Computed values

At the r2SCAN+rVV10 level, the Zn2SeTe (110) surface (I-42d) (slab thickness = 14.5 Å) shows a surface energy per unit area of 0.5 J/m². At the DFT-HSE06 level, a (100) slab of gallium oxide (Ga2O3) (Pbcn) (slab thickness = 7.4 Å) shows a surface energy per unit area of 1.2 J/m². According to DFT (LDA), the AlGaP2 (0001) surface (R-3m) (slab thickness = 12.9 Å) (remark: doubtful: it includes the strain energy of another functional's geometry) has a surface energy per unit area of 1.5 J/m². At the PET-OMAD-S (machine-learned potential) level, the (110) surface of Nb3Au (P4/mmm) (7.1 Å film) shows a surface energy per unit area of 2.0 J/m².